First-principles data

Calculations on TaGd3O7 (Cmcm, #63) with r2SCAN yield a gap slope with pressure of -14.2 meV/GPa, a calculated gap slope with log volume of 2.04 eV, a calculated least direct gap slope with log volume of 3.04 eV, a log moment slope with log volume of 0.02 and a hydrostatic bulk modulus of 144 GPa.